{"formula": "tetragonal Ta₂Si", "sg": "I4/mcm", "case": "v_Si defect", "xc": "RPBE", "remark": "the same calculation in r2SCAN missed its lab check on diffusion in compounds", "migration barrier along c [eV]": 1.29, "defect formation energy plus migration barrier along the c axis, stoichiometric crystal at 300 °C [eV]": 3.71}
{"formula": "α-cristobalite SiO₂(101) with 4.9 Q³ silanols/nm²", "case": "Hf atom (in C13H17HfO; bonded to O and 10 C, and to O of the surface) of the adsorbed product of the step O-H* + Hf(MeCp)2Me(OMe) → O-Hf(MeCp)2(OMe)* + CH4, coverage 0.61 × 10¹⁴ cm⁻²", "xc": "HSE06 ΔSCF on r²SCAN+rVV10 geometries", "remark": "not checked against measurements; the product may have lower forms; less sure for a transition metal in a compound", "core-level Hf 4f7/2 binding-energy shift (relative to Hf bonded to O and 11 C in gaseous Hf(MeCp)2Me(OMe)) [eV]": 1.09}